First-principles data

When intermetallic CuIrNiAl (space group Pmmm) is calculated with r2SCAN, the bulk modulus is 221 GPa.

When PtAl5 (space group P-3m1) is calculated with EAM (force field) (remark: doubtful: it relaxed to a cell whose proportions differ from the given one's by over 8%), the bulk modulus is 93 GPa.

We ran LDA on WF4 (tungsten fluoride) (space group I4/mmm) and found that its bulk modulus is 89 GPa.

When intermetallic Sr4Pd3Sn (space group Pmm2) is calculated with PET-OMat-S (machine-learned potential), the bulk modulus is 32 GPa.

We ran SevenNet-l3i5 (machine-learned potential) on intermetallic BaFe2Ga5 (space group Immm) (remark: doubtful: it relaxed to a cell whose proportions differ from the given one's by over 8%) and found that its bulk modulus is 42 GPa.

When intermetallic Hf2Co2Cu (space group P4/mbm) (at the lattice parameters of Hf2Co2Au) is calculated with r2SCAN, the bulk modulus is 134 GPa.

We ran PET-OMat-S (machine-learned potential) on intermetallic ScRuZn5 (space group P4/mmm) and found that its bulk modulus is 79 GPa.

When NaH (space group Fm-3m) is calculated with WC, the bulk modulus is 24 GPa. As measured, it has a bulk modulus of 19 GPa (NaCl).

When Ca2AgBiS4 (space group P2/m) is calculated with PBEsol, the bulk modulus is 67 GPa.

When Sr6CSeCl6 (space group P4/mmm) is calculated with SevenNet-0 (machine-learned potential), the bulk modulus is 37 GPa.

When ZrSi5N8 (space group F-43m) is calculated with SevenNet-0+D3(BJ) (machine-learned potential), the bulk modulus is 308 GPa.

When intermetallic Y4Ru2NiGa (space group R-3m) is calculated with SevenNet-0 (machine-learned potential), the bulk modulus is 88 GPa.

We ran PET-OMat-S (machine-learned potential) on LuZrSi2 (lutetium zirconium silicide) (space group Amm2) and found that its bulk modulus is 117 GPa.

We ran r2SCAN on Nb2NiSb (niobium nickel antimonide) (space group P2_1/m) and found that its bulk modulus is 170 GPa.

When Ga2CS (space group P-4m2) is calculated with PBEsol, the bulk modulus is 113 GPa.

When Sc4PtNi2Ga (space group R-3m) is calculated with r2SCAN, the bulk modulus is 116 GPa.